Computed values

| crystal | space group | system | functional | cell length a [Å] | average of the 6 shortest interatomic distances from the doping site [Å] | volume change per atom [%] |
|---|---|---|---|---|---|---|
| Zr4Co7Ge6 | Im-3m | Ga substituting for Co (6-fold site), 1 in 14 | r²SCAN | 7.889 | 2.628 | 2.446 |